{"formula": "SmScIr4", "sg": "F-43m", "xc": "PET-OMat-S (machine-learned potential)", "shear modulus (Hill average) [GPa]": 78.64, "Young's modulus (Hill average) [GPa]": 208.4, "elastic constant C11 [GPa]": 276.9, "elastic constant C12 [GPa]": 158.9, "elastic constant C44 [GPa]": 95.33}
{"formula": "HfZr2TiN4", "sg": "Cmme", "xc": "PET-MAD-S 1.6 (machine-learned potential)", "shear modulus (Hill average) [GPa]": 135.1, "Young's modulus (Hill average) [GPa]": 336.6, "highest zone-centre vibration of the computed cell [cm⁻¹]": 563.0, "energy relative to the I4/mmm order [meV/atom]": -5.975}